We ran r²SCAN on elpasolite Rb2NaAlF6 in Fm-3m, cubic and found that its calculated energy gap is 8.20 eV.

We ran HSE on rhombohedral BaBiO3 (+3.38% [1-100]/[0001] shear strain) (remark: doubtful: the cells may differ in a second way, such as a distortion that only some of them made, so their differences needn't come from the stated change) and found that its calculated energy gap is 0.95 eV.